{"compound": "m-phase HfO2(001) on an amorphous SiO2 layer", "system": "Hf atom (bonded to 6 O at 2.02 to 2.81 Å; 3.1 Å from the defect's centre; 1.1 Å into the monoclinic HfO2 from the interface) at an O vacancy (charge -2; 3.4 Å into the monoclinic HfO2 from the interface) in a stack", "method": "r²SCAN ΔSCF on HSE06 geometries", "remark": "atoms' shifts narrowly missed their lab check; one small model of the interface; the frozen core made Hf's shifts 21% too large in test molecules", "shift in the hafnium 4f binding energy from its average in the interior of the monoclinic HfO2 in the structure without the defect [eV]": -1.47}
{"compound": "monoclinic HfO2", "space_group": "P21/c", "system": "La on Hf's site next to W on Hf's site, charge -1, spin 1, about C1 symmetry, nucleus: O with 1 W at 2.00 Å, 1 Hf at 2.03 Å and 1 La at 2.41 Å, 2.0 Å from the atom with the most spin", "method": "r²SCAN on HSE06 geometries", "¹⁷O quadrupole coupling constant [MHz]": -2.86, "spin density integrated over the atom's Voronoi cell [electrons]": 0.067}